amorphous InGaZnO4 of low density (5.53 g/cm³), Ga atom (bonded to 4 O; 2.95 Å from the defect) at interstitial H (charge +1; as a hydroxyl; nearest metals In at 2.7 Å, In at 2.7 Å, Ga at 2.9 Å, In at 3.6 Å and Ga at 4.0 Å)
functional: DFT (r2SCAN)
remark: such values missed their lab check; a learned potential made the glass
quadrupole coupling C_Q of ⁷¹Ga: 16.0 MHz
field-gradient asymmetry η: 0.46